Task: estimate the B2GP-PLYP-D3(BJ)//ωB97X-D3(BJ) result for O atom loss from gaseous ReO₂H to form Re(O)H (remark: not checked against measurements; a ground state's spin is unsure).
Answer: bond dissociation energy at 0 K 6.90 eV

Task: estimate the LDA result for vacancy-compensated Ba-doped Pca2₁ ZrO₂, Ba on 3.12% of cation sites and vacancies on 1.56% of O sites (uniform switching with polar-spacer interchange, (111) film, ε_biax = -1%, one quasirandom Zr₃₁BaO₆₃ cell) (remark: the same calculation in r2SCAN+rVV10 missed its lab check; real films switch at far lower fields).
Answer: intrinsic coercive field from the path's steepest slope (forward) 8.7 MV/cm and intrinsic coercive field from the path's steepest slope (backward) 4.6 MV/cm

Q: What does HSE06 give for a silicon–carbon divacancy (VSi–VC) in beta-carborundum (3C polytype, charge +1, spin 3/2, about C3v symmetry, nucleus: Si with 4 C at 1.84 to 1.89 Å, 1.84 Å from the atom with the most spin, mean of 6 alike) (remark: a state with opposed spins is lower; not HSE06's ground state)?
A: The net spin on the atom (in its Voronoi cell) is 0.011 electrons, the net s spin on the atom (in its PAW sphere) is -0.004 electrons, the net p spin on the atom (in its PAW sphere) is -0.008 electrons and the net d spin on the atom (in its PAW sphere) is 0.012 electrons.

Task: estimate the RPBE//r²SCAN+rVV10 result for the etch step (*O)2SiF2 + HF(g) + HF(g) → (*O)SiF3 + *OH + HF(g) (HF breaking the Si-O back bond, with a second HF as the proton's relay) on a-SiO₂ surface at a coverage of 4.1 F nm⁻² (site: Si, initial bonds: F 1.56 Å, F 1.58 Å, O 1.60 Å, O 1.61 Å, bond broken: 1.61 Å, cell area: 1.45 nm²) (remark: r2SCAN+rVV10 missed its lab check on barriers; a lower adsorbed state, with the proton already passed, may exist; one patch of a glass that a learned potential made; one site of one small amorphous model; the surface is metastable, as it has a lower form).
Answer: activation barrier (from the adsorbed state) 0.61 eV and overall barrier (largest rise from any state to a later one, desorption included) 0.73 eV

Q: What does PBEsol on r²SCAN+rVV10 geometries give for a free-standing (110) film of 8 cation layers cut from monoclinic (P21/c) ZrO2 (with 1 HF taken up on each face per 39 Å² cell) (remark: not checked against measurements)?
A: The surface energy (mean of both faces, relative to the crystal and free HF at 0 K) is 0.45 J/m², the energy relative to the bulk monoclinic (P21/c) phase and free HF at 0 K is 136.4 meV per cation and the energy change from the bare film (per HF taken up, negative if favorable) is -2.211 eV.

Task: estimate the harmonic transition-state theory on optB88-vdW//rev-vdW-DF2 result for dissociation of adsorbed CH₃CH₂CH₂CH₂ into adsorbed CH₃CH₂CH₂CH and an adsorbed H atom on Al-terminated γ-TiAl(110) (remark: the same calculation in rev-vdW-DF2 missed its lab check on barriers).
Answer: log10 of the forward rate constant in s⁻¹ (200 °C) 4.7, log10 of the forward rate constant in s⁻¹ (300 °C) 6.0, log10 of the forward rate constant in s⁻¹ (400 °C) 7.0 and log10 of the backward rate constant in s⁻¹ (300 °C, per site at unit coverages) 2.0

Task: estimate the LAK on r²SCAN geometries result for an O atom (bonded to 2 Ga and 1 Zn at 1.84 to 2.03 Å) in amorphous form of InGaZnO₄ (sample 8, generated by quenching, no defect introduced) (remark: such values missed their lab check; a learned potential made the glass).
Answer: quadrupole coupling C_Q of ¹⁷O -3.30 MHz

Q: What does DD-PBE0 on HSE06 geometries give for an oxygen vacancy (VO) in zincite (zinc monoxide) (charge +1, spin 1/2, about C3v symmetry, nucleus: O with 4 Zn at 1.94 to 1.99 Å, 1.94 Å from the atom with the most spin, mean of 3 alike) (remark: this charge is never the stable one)?
A: The isotropic ¹⁷O hyperfine coupling a is -17.6 MHz, the axial ¹⁷O hyperfine coupling b (A∥ = a + 2b) is -3.97 MHz, the quadrupole coupling eQVzz/h of ¹⁷O is -0.76 MHz and the net spin on the atom (in its Voronoi cell) is 0.025 electrons.

Q: What does RPBE give for the [010](301) symmetric tilt grain boundary in C11b-type WSi₂ (remark: not checked against measurements)?
A: The grain boundary energy is 1.653 J/m².

Task: estimate the transition-state theory on rev-vdW-DF2//r²SCAN+rVV10 result for the reaction [C2H3O2]* + Hf(MeCp)2Me2 → Me* + [C2H3O2]Hf(MeCp)2Me* (Hf(MeCp)2Me2 = dimethylbis(methylcyclopentadienyl)hafnium) at a full inhibitor layer of acetic acid (bound by AcOH + OH* → C2H3O2* + H2O; 6.7 per nm²), less one molecule per cell, on amorphous HfO2 with 6.7 OH per nm² (1.19 nm² cell, gas at 10 Pa) (remark: not checked against measurements; one patch of a glass that a learned potential made; with estimated vibrations).
Answer: log10 of the rate constant of the reaction from the adsorbed state in s⁻¹ (250 °C) -3.9

Task: estimate the r²SCAN+rVV10 result for polar orthorhombic (Pca21) Hf0.5Zr0.5O2 with Ce on 6.25% of the cation sites ((111) film at -3% biaxial strain, one quasi-random Hf15Zr15Ce2O64 cell, lowest unconstrained path found for polarization reversal in 32 formula units) (remark: not checked against measurements; the path passes a structure below both polar states).
Answer: switching barrier 10.0 meV per formula unit

Q: What does PBEsol give for fluorine at an interstitial site (Fᵢ) in zincblende aluminium arsenide (at the lowest point of the migration energy curve) (remark: not checked against measurements)?
A: The lowest principal value of the elastic dipole (positive if it expands the crystal) (charge -1, Fermi level at the valence band top) is 0.1 eV, the middle principal value of the elastic dipole (positive if it expands the crystal) (charge -1, Fermi level at the valence band top) is 2.0 eV and the highest principal value of the elastic dipole (positive if it expands the crystal) (charge -1, Fermi level at the valence band top) is 2.9 eV.

Q: What does PBEsol ΔSCF on r²SCAN+rVV10 geometries give for an S atom (bonded to 2 Si of the surface) of adsorbed atomic S on Si(100)-(2×1) with every dimer capped by one OH and one H, the OH groups aligned on one side of the row (adsorbed at a surface density of 0.85 × 10¹⁴ per cm²) (remark: its lab check passed, but had no case like this; a bond of the surface opens)?
A: The core-level S 2p3/2 binding energy (from the vacuum level of the adsorbate-free surface, calibrated to one measured line) is 166.28 eV.

Task: estimate the HISS result for substitutional palladium on the silicon site (PdSi) in β-trisilicon tetranitride (net spin moment: 1 μB for charge -3, 0 μB for charge -4) (remark: an unsure charge correction; such values missed their lab check).
Answer: vertical photoionization energy (electron release from charge -4) 2.64 eV and vertical emission energy if radiative (hole capture at charge -4) 3.99 eV

Task: estimate the PBEsol on r²SCAN+rVV10 geometries result for Sr-site co-substituted SrTiO₃ perovskite (1 Bi + 1 Li, 8-f.u. cell) (lowest-energy config. found, stress = 0, SG P4mm, pseudocubic a ≤ b ≤ c) (remark: not checked against measurements).
Answer: mean Born effective charge of Li along a 1.11 e, mean Born effective charge of Li along b 1.11 e, mean Born effective charge of Li along c 1.10 e, mean Born effective charge of Ti along a 6.70 e, mean Born effective charge of Ti along b 6.70 e and mean Born effective charge of Ti along c 5.75 e

Task: estimate the optB88-vdW//rev-vdW-DF2 result for CH₂ adsorbed on the Ru (101̄5) facet (remark: the same calculation in rev-vdW-DF2 missed its lab check).
Answer: formation energy (against CH4(g) and H2(g)) 0.47 eV

Q: What does RPBE//rev-vdW-DF2 give for the surface reaction NH₃(ads) + F(ads) → NH₂(ads) + HF(ads) on Mo(110)?
A: The activation barrier from the separately adsorbed reactants is 0.96 eV.

Task: estimate the r²SCAN with semicore states result for the 42 Zn atoms in a-In–Ga–Zn–O with cation ratio In:Ga:Zn = 1:3:6 (sample 2, generated by quenching, no defect introduced) (remark: such values missed their lab check; a learned potential made the glass).
Answer: mean size of the quadrupole coupling C_Q of ⁶⁷Zn (over all) 22.5 MHz, mean size of the quadrupole coupling C_Q of ⁶⁷Zn (over the 28 bonded to 4 O) 23.0 MHz and mean size of the quadrupole coupling C_Q of ⁶⁷Zn (over the 12 bonded to 5 O) 16.1 MHz

Q: What does DD-RSH-CAM give for substitutional carbon on the oxygen site (CO) in rutile germanium(IV) oxide in No. 136?
A: The emission width at 300 K (hole capture at charge -1) is 0.69 eV.

Q: What does r²SCAN+rVV10 on r²SCAN geometries give for an additional Mg atom in phosphosilicate glass (PSG) containing one P atom for every eight Si atoms (defect charge 0, ensemble average over cells) (remark: not checked against measurements; the glass is a bond-switching model; a lower path may be missing)?
A: The barrier to migrate 10 Å from its lowest site is 2.93 eV.

Task: estimate the r2SCAN result for wurtzite AlN with Sc on 50% of the cation sites (stress-free, one quasi-random Al24Sc24N48 cell).
Answer: static permittivity perpendicular to c (at fixed strain) 10.25 and static permittivity along c (at fixed strain) 17.02

Task: estimate the rev-vdW-DF2 with HSE06 band edges result for substitutional rhodium on the aluminum site (RhAl) in alpha-aluminum(III) oxide in No. 167 (μi = μi(pure element) for every species) (remark: not checked against measurements).
Answer: formation energy with Fermi level in mid gap 6.71 eV and most stable charge with Fermi level in mid gap 0.00 e

Task: estimate the r2SCAN result for a Zn atom (bonded to 4 O; 3.71 Å from the defect) at an O vacancy (charge +2; the missing O was bonded to 2 In and 1 Ga; nearest metals In at 2.2 Å, Ga at 2.5 Å, Zn at 3.2 Å, Zn at 3.3 Å and In at 3.3 Å) in a-In–Ga–Zn–O with cation ratio In:Ga:Zn = 5:1:6 (remark: such values missed their lab check; a learned potential made the glass; includes a lasting rearrangement of the glass).
Answer: quadrupole coupling C_Q of ⁶⁷Zn 22.0 MHz and field-gradient asymmetry η 0.05

Task: estimate the HSE06 + one-dimensional multiphonon theory result for tungsten at an interstitial site (Wᵢ) in hexagonal gallium mononitride (net spin moment: 1 μB for charge +1, 0 μB for charge 0) (remark: the same atoms are lower as another defect; other routes probably dominate; such values missed their lab check badly, and real capture can be far faster).
Answer: direct multiphonon capture cross-section at 300 K (electron capture at charge +1) 1.1e-15 cm², direct multiphonon capture cross-section at 150 K (electron capture at charge +1) 2.6e-15 cm², direct multiphonon capture cross-section at 450 K (electron capture at charge +1) 6.4e-16 cm², direct multiphonon capture coefficient at 300 K (electron capture at charge +1) 2.9e-08 cm³/s and activation energy of the capture cross-section near 300 K (electron capture at charge +1) -0.03 eV